Calculated properties

Within HSE06, a two-dimensional crystal of lithium tetrachloroaluminate (LiAlCl$_4$) is found to have a theoretical band gap of 6.0 eV.

Within PBE0, the barium zirconium titanium oxide Ba$_3$ZrTi$_2$O$_9$ [No. 99] (under an applied pressure of 15 GPa) is found to have a theoretical band gap of 4.1 eV.

Within LDA, intermetallic NaY$_2$Zn$_8$In [No. 25] (ε_[001] = -0.8%, uniaxial) is found to have a theoretical band gap of 0.0 eV.

Within HSE06@PBE, Ge$_6$SeSnTe$_6$ [No. 8] is found to have a theoretical band gap of 0.6 eV.